Calculated properties

r²SCAN gives the (1 0 0) surface of PdCu6Zn (Fm-3m) a surface energy γ of 1.64 J m⁻².